DFT results

Ca4MgZn2 in R-3m
functional: r2SCAN meta-GGA
E_form: -0.1 eV/atom

Ca2HfPt7As3 in I-4m2
functional: r2SCAN meta-GGA
E_form: -1.0 eV/atom

BiCoZr3 in P2_1/m
functional: r2SCAN meta-GGA
E_form: -0.3 eV/atom

CuF6NaRb in Ima2
functional: r2SCAN meta-GGA
E_form: -2.1 eV/atom

AlAuZr in P6_3mc
functional: r2SCAN meta-GGA
E_form: -0.7 eV/atom

GaPd2Sr8 in Cm
functional: r2SCAN meta-GGA
E_form: -0.3 eV/atom

IrPdSn2Sr in P4/nmm
functional: r2SCAN meta-GGA
E_form: -0.6 eV/atom

Li2PbGeBr6 in R3
functional: r2SCAN+rVV10
E_form: -1.1 eV/atom

Zr3NiP2 in Pnma
functional: r2SCAN meta-GGA
E_form: -1.2 eV/atom

NiPtRhV in I-4m2
functional: r2SCAN meta-GGA
E_form: -0.4 eV/atom

La5Co2Pt in I4/mcm
functional: r2SCAN meta-GGA
E_form: -0.3 eV/atom

As5AtTe7 in Cm
functional: r2SCAN+rVV10
E_form: 0.0 eV/atom